r²SCAN with half a core hole run on InGaZnO4 in a low-density amorphous state at 5.53 g/cm³, mean spectrum of 32 random O atoms, pristine structure, 1 eV smearing, energy scale set by matching the ZnO peak to experiment (remark: not checked against measurements; a learned potential made the glass) finished: oxygen K-shell absorption cross-section σ at the spectrum's only peak = 0.92 Mb